Calculated properties

Formula; Space group; Functional; Volume [Å³/atom]
ScGaTe2H2; Pmm2; PBEsol; 17.6
Sr3ZrTi2O9; P-3m1; LDA; 12.2
AgAlB4C4; P2/m; PBE; 9.7
CaMg2Fe2Ga; P2_1/m; PBE; 19.3